B3LYP run on Zr₂SiGeO₈ (space group I4̄m2) (remark: doubtful: it includes the strain energy of another functional's geometry) finished: mixing enthalpy with respect to I41/amd ZrSiO₄ and I41/amd ZrGeO₄ = 6.481 meV per atom